Relaxed structures from a DFT study of cleavage through a sheet of interstitial N in the (100) plane of Mo (Im-3m); 2.52 N per nm² or 1 per 4 primitive cells of the plane, neutral cell, cut between atomic planes 1.58 Å apart

They can include metastable forms, forms that only their symmetry keeps from distorting, and reference structures, such as a clean host or a free molecule. Many lattices were held, and may come from another functional. Learned potentials proposed many of the starting structures, and made any amorphous part.

A slab (40 Mo and 1 N atoms), relaxed in r2SCAN with the first 8 atoms held:
41
Lattice="6.3028 0 0 0 6.3028 0 0 0 26.7" pbc="T T F"
Mo 1.576 1.576 12.553
Mo 4.727 1.576 12.553
Mo 1.576 4.727 12.553
Mo 4.727 4.727 12.553
Mo 0 0 14.128
Mo 3.151 0 14.128
Mo 0 3.151 14.128
Mo 3.151 3.151 14.128
Mo 1.404 1.405 6.367
Mo 4.898 1.75 6.366
Mo 4.555 4.555 6.368
Mo 1.75 4.898 6.366
Mo 3.16 0.01 7.796
Mo 3.141 3.142 7.795
Mo 0.01 3.161 7.796
Mo 6.294 6.295 7.795
Mo 1.575 1.575 9.412
Mo 4.732 1.58 9.411
Mo 1.58 4.732 9.411
Mo 4.725 4.726 9.409
Mo 0.001 0.001 10.958
Mo 3.153 0.001 10.959
Mo 0.001 3.154 10.959
Mo 3.153 3.153 10.958
Mo 1.576 1.576 15.712
Mo 4.726 1.575 15.741
Mo 1.574 4.726 15.741
Mo 4.727 4.727 15.706
Mo 3.176 3.177 17.275
Mo 6.279 3.177 17.275
Mo 3.177 6.279 17.275
Mo 6.278 6.278 17.274
Mo 1.574 1.574 18.752
Mo 4.729 1.576 18.945
Mo 1.576 4.729 18.945
Mo 4.725 4.726 18.931
Mo 0.078 0.078 20.34
Mo 3.079 0.075 20.338
Mo 0.075 3.079 20.338
Mo 3.07 3.07 20.336
N 1.574 1.574 20.868

A periodic cell of the crystal with a sheet of the guest (Mo40N), relaxed in r2SCAN with its height free:
{"group": "Amm2", "cell": {"a": 15.991, "b": 8.913, "c": 8.913}, "sites": [["Mo", "2a", 0, 0, 0.0049], ["Mo", "2a", 0, 0, 0.4969], ["Mo", "2b", 0.5, 0, 0.2502], ["Mo", "2b", 0.5, 0, 0.7502], ["Mo", "4c", 0.098, 0, 0.7503], ["Mo", "4c", 0.1221, 0, 0.25], ["Mo", "4c", 0.2032, 0, 0.5026], ["Mo", "4c", 0.2033, 0, 0.9983], ["Mo", "4c", 0.3007, 0, 0.7502], ["Mo", "4c", 0.3069, 0, 0.2502], ["Mo", "4c", 0.4013, 0, 0.5011], ["Mo", "4c", 0.4013, 0, 0.9996], ["Mo", "4d", 0, 0.2458, 0.2511], ["Mo", "4e", 0.5, 0.25, 0.0002], ["Mo", "8f", 0.1032, 0.25, 0.5003], ["Mo", "8f", 0.2032, 0.2478, 0.7505], ["Mo", "8f", 0.3025, 0.25, 0.5002], ["Mo", "8f", 0.4013, 0.2493, 0.7503], ["N", "2a", 0, 0, 0.251]]}
